Crystal  Space group  Theory  Result
Sc₃SbTe₂  Immm, no. 71  DFT (r2SCAN)  elongation of the equilibrium shape 1; flatness of the equilibrium shape 1.002; mean surface energy of the equilibrium shape 0.44 J/m²; formation energy of a 5 nm particle -1.148 eV per atom; sphericity of the equilibrium shape 0.81
PrYAl₆  P6̄m2, no. 187  DFT (r2SCAN)  elongation of the equilibrium shape 1.21; flatness of the equilibrium shape 1; share of the equilibrium shape on its main form of face 45 %; mean surface energy of the equilibrium shape 1.22 J/m²; formation energy of a 5 nm particle -0.269 eV per atom; sphericity of the equilibrium shape 0.95
Sc3HfSi8  Pmm2  DFT (r2SCAN)  elongation of the equilibrium shape 1.09; flatness of the equilibrium shape 1.014; share of the equilibrium shape on its main form of face 27 %; mean surface energy of the equilibrium shape 1.44 J/m²; formation energy of a 5 nm particle -0.340 eV per atom; sphericity of the equilibrium shape 0.95
delafossite CuFeO₂  -  r²SCAN+U  elongation of the equilibrium shape 1.892; flatness of the equilibrium shape 1; share of the equilibrium shape on its main form of face 89 %; mean surface energy of the equilibrium shape 0.84 J/m²; formation energy of a 5 nm particle -1.183 eV per atom; sphericity of the equilibrium shape 0.80
double perovskite Sr₂LaBiO₆  -  r²SCAN+rVV10  elongation of the equilibrium shape 1.01; flatness of the equilibrium shape 1.07; share of the equilibrium shape on its main form of face 29 %; mean surface energy of the equilibrium shape 1.13 J/m²; formation energy of a 5 nm particle -2.515 eV per atom; sphericity of the equilibrium shape 0.935
tetragonal LaC₂  I4/mmm, no. 139  DFT (r2SCAN)  elongation of the equilibrium shape 1.38; flatness of the equilibrium shape 1; share of the equilibrium shape on its main form of face 73 %; mean surface energy of the equilibrium shape 0.73 J/m²; formation energy of a 5 nm particle -0.205 eV per atom
Mn₆Si₂B  P6̄2m, no. 189  DFT (r2SCAN)  elongation of the equilibrium shape 1; flatness of the equilibrium shape 1.024; share of the equilibrium shape on its main form of face 39 %; mean surface energy of the equilibrium shape 1.96 J/m²; formation energy of a 5 nm particle -0.126 eV per atom; sphericity of the equilibrium shape 0.96
Zr₄Co₂Cd₂In₃  P2/m, no. 10  DFT (r2SCAN)  elongation of the equilibrium shape 1.08; flatness of the equilibrium shape 1.17; share of the equilibrium shape on its main form of face 17 %; mean surface energy of the equilibrium shape 1.34 J/m²; formation energy of a 5 nm particle -0.098 eV per atom; sphericity of the equilibrium shape 0.93